Formula, Symmetry, Case, Theory, Remark, Magnetic moment per atom [μB per atom]
Ni-Ru compound Ni3Ru, R-3m, -, LDA, -, 0.2
vanadium tungsten molybdenum selenide (VW2MoSe8), P-6m2, -, LDA, -, 0.0
silver chromium sulfide (AgCrS2), P-3m1, -, LDA+U, -, 0.8
La4Mn3FeSi4, Pmm2, +1.5% biaxial strain in the (001) plane, WC, -, 0.4
cesium vanadium bromide (CsVBr3), P6_3/mmc, magnetic ordering: ferromagnetic, PBEsol, -, 0.6
MnFe4Co3, Pm, "-1.5% uniaxial strain along [001], other dimensions held", LDA, -, 2.0
Mn2Fe2PbO8, P21/c, -, r²SCAN, -, 0.2
Cr3Si, Fm-3m, +2% biaxial strain in the (110) plane, revPBE, doubtful, 0.5
Mn-Fe compound MnFe7, P2/m, +3% biaxial strain parallel to (001), r²SCAN, -, 2.7
manganese nickel fluoride (MnNiF4), Cmmm, -0.8% [100] uniaxial strain, PBEsol, -, 0.5
Fe-Co-Pd compound Fe4CoPd, Pm, -, LDA, -, 2.0
LiCrAsI, P3m1, -, PBE, -, 0.8
NiClI, -, "isolated sheet, in-plane ε_xx = ε_yy = +1.2%", LDA+U, doubtful, 0.7
cesium nickel chloride (CsNiCl3), P6_3/mmc, -, TPSS, -, 0.4
rubidium manganese iron fluoride (Rb3Mn2FeF9), P6_3/mmc, -, PBE+U, -, 0.0
Mn2Ti2O7, C2/m, -, r²SCAN, -, 0.0
Mn-Co-Pt-Pd compound MnCoPt3Pd3, P-4m2, -2.4% [001] uniaxial strain, PBE, -, 1.0
thallium titanium manganese oxide (Tl2Ti3MnO9), C2/m, -, PBE+U, -, 0.2
nickel chromium oxide (NiCrO3), R3, -, PBE, -, 0.2
hafnium chromium antimonide (HfCrSb2), P-3m1, keeping the TiCrSb2 lattice, PBEsol, -, 0.5
FePb2TaO6, Fm-3m, -, PBEsol, "doubtful: the run may have ended in a false, metastable or unconverged electronic or spin state", 0.2
iron cobalt boride (FeCoB), Fmmm, -, SCAN, -, 1.2
potassium sodium manganese oxide (K2Na4MnO5), Cmcm, -, PBE+U, -, 0.2
ScBi2FeO6, C2/m, -, r²SCAN, -, 0.5
Mn-Co-Pd-Ni compound MnCoPdNi, Pmmm, -, PBEsol, -, 1.4
WReS3Te, P3m1, -, PBE, -, 0.1
B2 MnAu, Pm-3m, -, WC, -, 0.0
hafnium zirconium vanadium oxide (Hf2ZrVO8), Cmmm, -, WC, -, 0.1
Be-Fe-Ni compound BeFeNi2, P4/mmm, +1.5% biaxial strain parallel to (001), PBE, -, 0.8
niobium titanium cobalt silicide (NbTiCoSi2), I-4m2, -, PBE, -, 0.3
bismuth iron aluminum oxide (Bi3Fe2AlO9), Cmmm, -, LDA, -, 0.4
MgNiAsCl, P-6m2, -, SCAN, doubtful, 0.4